compound  method  remark  result
a-Si₀.₉Zn₀.₁O₁.₉ gate dielectric on 4H-SiC  r²SCAN with hybrid band edges  a learned potential made the glass; this method failed a lab check: barrier for electrons  electron injection barrier 2.182 eV
Ta₂GaC (0001) [P6₃/mmc]/CaI₂ (0001) [P-3m1] junction  r²SCAN+rVV10  this method failed a lab check: work of separation  work of separation per unit area 0.46 J/m^2
a-Ga₂Mg₂O₅ gate dielectric on GaN  r2SCAN  a learned potential made the glass  gate dielectric density 4.073 g cm⁻³; high-frequency dielectric constant of the insulator 3.116
AgBr (100) [Fm-3m] deposited on In₂Si₂O₇ (110) [C2/m]  r²SCAN+rVV10 with HSE06 band edges  -  valence band offset (AgBr relative to In₂Si₂O₇) 2.35 eV; conduction band offset (AgBr relative to In₂Si₂O₇) -0.49 eV
P4/mmm TiAl(110) on Fm-3m AgCl(100)  r²SCAN+rVV10  -  minimum atom–atom distance between film and substrate 2.44 Å; interface dipole (ID) 0.50 eV
Zr(0001) on ThO2(111) (fluorite structure)  r²SCAN+rVV10  -  interfacial spacing d 1.27 Å
ZrRuSi/ZnS (110) stack  r²SCAN with HSE06 band edges  this method failed its lab check  Schottky barrier to the conduction band 1.26 eV; Schottky barrier to the valence band 2.10 eV
GeTe (111) [Fm-3m] deposited on BiF₃ (100) [Pnma]  r²SCAN+rVV10 with HSE06 band edges  -  valence band offset (GeTe relative to BiF₃) 4.58 eV
IrF₃ (10-14) [R-3c] deposited on Lu₂O₃ (110) [Ia-3]  r²SCAN+rVV10 with HSE06 band edges  -  valence band offset (IrF₃ relative to Lu₂O₃) 1.10 eV; conduction band offset (IrF₃ relative to Lu₂O₃) -1.39 eV
InGaAs₂ (100) [P-4m2] [zincblende (110)] deposited on RbLuS₂ (10-14) [R-3m]  r²SCAN+rVV10 with HSE06 band edges  -  valence band offset (InGaAs₂ relative to RbLuS₂) 1.42 eV; conduction band offset (InGaAs₂ relative to RbLuS₂) -1.25 eV
LaZn (100) [Pm-3m] contact on SrBr₂ (001) [P4/n]  r²SCAN+rVV10 with HSE06 band edges  this method failed a lab check: a barrier's change between two metals on one substrate  Schottky barrier to the conduction band 2.02 eV; Schottky barrier to the valence band 3.49 eV
TiAl (101) on top of LaOCl (001)  r²SCAN+rVV10  this method failed a lab check: a work of adhesion's change between two substrates  interface separation energy 0.48 J/m^2; work of adhesion Wad (at most 2γ_metal) 0.48 J/m^2; contact angle 140 °
Fm-3m K2O(111) on F-43m AlP(111)A  r²SCAN+rVV10  -  work of separation per unit area 0.40 J/m^2; minimum atom–atom distance between film and substrate 3.23 Å; interface dipole (ID) -1.41 eV
Cu₃Au (111) on top of BaSO₄ (100)  r²SCAN+rVV10  -  interfacial spacing d 1.70 Å
NiSb₂ (110) [Pnnm]/Bi₂Se₃O₁₀ (100) [C2/c] junction  r²SCAN+rVV10  this method failed a lab check: work of separation  work of separation per unit area 1.07 J/m^2
Co (0001) on top of anatase-type TiO₂ (001)  r²SCAN+rVV10 with HSE06 band edges  -  Schottky barrier to the conduction band 0.33 eV
GeO₂ (10-10) [P3₁21] deposited on InF₃ (01-12) [R-3c]  r²SCAN+rVV10 with HSE06 band edges  -  valence band offset (GeO₂ relative to InF₃) 1.61 eV; conduction band offset (GeO₂ relative to InF₃) 0.61 eV
LaMg (100) [Pm-3m]/NiGe (001) [Pnma] junction  r²SCAN+rVV10  -  work of separation per unit area 3.04 J/m^2; minimum atom–atom distance between film and substrate 2.83 Å; junction contact potential -2.00 eV
Pt host with Pd solute at T = 650 K  r2SCAN  -  Gibbs energy of GB segregation -0.023 eV; ΔE_seg (deepest site) -0.053 eV; lattice volume expansion per solute atom -0.528 Å3
a-Ba₀.₇Ti₀.₃O₁.₃ gate dielectric on 4H-SiC  r²SCAN with hybrid band edges  a learned potential made the glass  hole injection barrier 1.658 eV
NdSe (100) [Fm-3m]/V₂O₅ (001) [P2₁/m] junction  r²SCAN+rVV10  -  minimum atom–atom distance between film and substrate 2.24 Å; interface dipole (ID) -4.72 eV
TmIn₃ (110) [Pm-3m]/CuInSe₂ (110) [I-42d] junction  r²SCAN+rVV10  this method failed a lab check: work of separation  work of separation per unit area 1.33 J/m^2
Nb₅B₆ (010) [Cmmm]/HoRh (110) [Pm-3m] junction  r²SCAN+rVV10  -  work of separation per unit area 3.46 J/m^2; minimum atom–atom distance between film and substrate 2.59 Å; junction contact potential 0.19 eV
PdGe on InAlAs2(001)  r²SCAN with HSE06 band edges  this method failed a lab check: a barrier's change between two contacts on one III–V crystal; this method failed a lab check: a barrier's change between two nitrides or other such compounds on Si or Ge  Schottky barrier to the conduction band 0.63 eV; Schottky barrier to the valence band 0.73 eV